According to PBEsol (partly with r²SCAN force constants) + T-matrix and Boltzmann transport, Sr_{Si} in 4H-silicon carbide (4H polytype, quasicubic silicon site, -2 charge state, without phonon-electron scattering, orientational average) (remark: the same calculation in r2SCAN missed its lab check on dopants that give free carriers; the defect's scattering is probably a little low; may not be converged in the phonon mesh; from a small supercell, whose images affect the defect strongly) has a κ_lat(300 K) at a defect concentration of 1×10¹⁷ cm⁻³ of 421 W/mK, a lattice thermal conductivity (LTC) with 1 × 10^18 defects/cm^3 at T = 300 K of 398 W/mK, a phononic thermal conductivity at 300 K with 1 × 10¹⁹ defects per cubic centimetre of 301 W/mK and a k_ph (300 K, defect conc. 1e20 cm⁻³) of 134 W/mK.